Calculated properties

With r2SCAN, we obtain for ZrTi2O2 (space group Cmmm, No. 65) an atomic volume of 12 Å³ per atom.